Computed values

## Cs2NiPo2 (010) (Immm, No. 71), slab thickness = 12.6 Å
r2SCAN meta-GGA results
WF: 3.37 eV

## SrLaIn, (10-10) film, about 10 Å thick
GGA-PBEsol results
WF: 3.24 eV

## Au2SnBi (001) (Pmmn, No. 59), slab thickness = 7.8 Å
v2-sregTM results
WF: 4.33 eV

## Ti2NiAs (P21/m), (001) surface, 13.1 Å film
SCAN+rVV10 results
WF: 3.45 eV

## La3GeS2 (11-20) (P-3m1, No. 164), slab thickness = 10.6 Å
GGA-PBEsol results
WF: 2.97 eV

## Hf3Rh2PdAl3 (10-10) (P-62m, No. 189), slab thickness = 12.3 Å
GGA-PBEsol results
WF: 4.14 eV

## W3GaAl3Ge2 (001) (C2, No. 5), slab thickness = 6.7 Å
r2SCAN+SOC results
WF: 4.30 eV

## PdNiGe2 (010) (P2_1/m, No. 11), slab thickness = 3.5 Å
GGA-PBEsol results
WF: 4.90 eV

## SrCu2In5 (C2/m), (010) surface, 7.8 Å film
r2SCAN+SOC results
WF: 4.08 eV

## CsAgBiCl6 (100) (C2, No. 5), slab thickness = 3.6 Å
HSE06 hybrid DFT results
remark: doubtful: the cells may differ in a second way, such as a distortion that only some of them made, so their differences needn't come from the stated change
WF: 6.35 eV

## Hf2GaN (10-10) (P6_3/mmc, No. 194), slab thickness = 13.8 Å
v2-sregTM results
WF: 4.03 eV

## CaRuSn (100) (P4/nmm, No. 129), slab thickness = 9.0 Å
r2SCAN meta-GGA results
WF: 3.61 eV